Simulation summary

With DFT (PBE), we obtain for rock-salt cadmium selenide a longitudinal wave velocity of the polycrystalline aggregate of 3.820 km s⁻¹, a polycrystalline transverse sound velocity of 2.031 km s⁻¹ and a Debye temperature from elastic constants of 235.3 K. When CdSe (P63mc) is measured, the longitudinal speed of sound is 3.86 km/s (single crystal, 300 K, piezoelectrically active mode) and the Debye temperature is 181 K. When CdSe (hexagonal, class 6mm, P63mc) is measured, the transverse speed of sound is 1540 m/s (piezoelectrically stiffened shear mode v4D). With PET-MAD-S 1.6 (machine-learned potential), we obtain for MgO (magnesium oxide) a longitudinal wave velocity of the polycrystalline aggregate of 9.784 km s⁻¹, a polycrystalline transverse sound velocity of 6.164 km s⁻¹ and a Debye temperature from elastic constants of 961.2 K. In the lab, it shows a longitudinal speed of sound of 9.709 km/s (rock salt, 293 K, Hill average of single-crystal constants, resonance), a transverse speed of sound of 6.01 km/s (periclase) and a Debye temperature of 946 K (periclase, single crystal). With DFT (PBEsol), we obtain for Al4AsSb3 in Cm a longitudinal wave velocity of the polycrystalline aggregate of 4.886 km s⁻¹, a polycrystalline transverse sound velocity of 2.732 km s⁻¹ and a Debye temperature from elastic constants of 299.5 K. Calculations on Th4O4Se3S in I4mm with DFT (PBEsol) yield a longitudinal wave velocity of the polycrystalline aggregate of 4.828 km s⁻¹, a polycrystalline transverse sound velocity of 2.640 km s⁻¹ and a Debye temperature from elastic constants of 332.6 K. Calculations on InGaAlP3 (indium gallium aluminum phosphide) in Imm2 with DFT (PBE) yield a longitudinal wave velocity of the polycrystalline aggregate of 5.854 km s⁻¹, a polycrystalline transverse sound velocity of 3.345 km s⁻¹ and a Debye temperature from elastic constants of 391.4 K. With PET-OMat-S (machine-learned potential), we obtain for Si (silicon) a longitudinal wave velocity of the polycrystalline aggregate of 8.528 km s⁻¹, a polycrystalline transverse sound velocity of 5.118 km s⁻¹ and a Debye temperature from elastic constants of 616.7 K. Experimentally, it has a longitudinal speed of sound of 9.04 km/s, a transverse speed of sound of 5420 m/s (average value) and a Debye temperature of 645 K (diamond, 300 K). Calculations on SnGe2Si21 in Cmm2 with PET-MAD-S 1.6 (machine-learned potential) yield a longitudinal wave velocity of the polycrystalline aggregate of 7.054 km s⁻¹, a polycrystalline transverse sound velocity of 3.958 km s⁻¹ and a Debye temperature from elastic constants of 467.5 K. Calculations on AlBSbP in I2_12_12_1 with MACE-MPA-0 (machine-learned potential) yield a longitudinal wave velocity of the polycrystalline aggregate of 5.416 km s⁻¹, a polycrystalline transverse sound velocity of 2.719 km s⁻¹ and a Debye temperature from elastic constants of 337.6 K. Calculations on Pd (palladium) with MACE-MPA-0 (machine-learned potential) yield a longitudinal wave velocity of the polycrystalline aggregate of 4.215 km s⁻¹, a polycrystalline transverse sound velocity of 2.016 km s⁻¹ and a Debye temperature from elastic constants of 270.6 K. Experiment gives it a longitudinal speed of sound of 4.57 km/s (ultrasonic), a transverse speed of sound of 1932 m/s, or 1.932 km/s (polycrystal, 293 K) and a Debye temperature of 267 K. With DFT (PBEsol), we obtain for In2AlGaS3Se in Pm a longitudinal wave velocity of the polycrystalline aggregate of 3.706 km s⁻¹, a polycrystalline transverse sound velocity of 2.208 km s⁻¹ and a Debye temperature from elastic constants of 259.9 K. With r²SCAN+D3(BJ)-ATM, we obtain for zinc-blende HgSe in F-43m (remark: doubtful) a longitudinal wave velocity of the polycrystalline aggregate of 2.934 km s⁻¹, a polycrystalline transverse sound velocity of 1.235 km s⁻¹ and a Debye temperature from elastic constants of 135.1 K. In the lab, it shows a Debye temperature of 151 K (zincblende, from elastic constants, low-temperature limit). With GFN1-xTB (tight binding), we obtain for zinc-blende SiGe in F-43m a longitudinal wave velocity of the polycrystalline aggregate of 5.961 km s⁻¹, a polycrystalline transverse sound velocity of 3.288 km s⁻¹ and a Debye temperature from elastic constants of 382.8 K. Calculations on Al4As3P in P-43m with PET-OMat-S (machine-learned potential) yield a longitudinal wave velocity of the polycrystalline aggregate of 6.161 km s⁻¹, a polycrystalline transverse sound velocity of 3.524 km s⁻¹ and a Debye temperature from elastic constants of 410.9 K. With DFT (PBE), we obtain for rock-salt yttrium phosphide a longitudinal wave velocity of the polycrystalline aggregate of 6.125 km s⁻¹, a polycrystalline transverse sound velocity of 3.670 km s⁻¹ and a Debye temperature from elastic constants of 426.6 K. Calculations on Ca3AsBr3 in Pm-3m with DFT (PBEsol) yield a longitudinal wave velocity of the polycrystalline aggregate of 4.433 km s⁻¹, a polycrystalline transverse sound velocity of 2.612 km s⁻¹ and a Debye temperature from elastic constants of 281.5 K. With PET-MAD-S 1.6 (machine-learned potential), we obtain for Al3InP2Sb2 in Fmm2 a longitudinal wave velocity of the polycrystalline aggregate of 5.055 km s⁻¹, a polycrystalline transverse sound velocity of 2.799 km s⁻¹ and a Debye temperature from elastic constants of 313.7 K.